| crystal | symmetry | theory | remark | E<sub>f</sub> [eV atom⁻¹] |
|---|---|---|---|---|
| GeSb2Se4 | I-4m2 | r²SCAN+rVV10 | doubtful: it includes the strain energy of another functional's geometry | -0.2 |
| CuGaBr<sub>4</sub> | #10 | MACE-MPA-0+D3(BJ) (machine-learned potential) | - | -0.8 |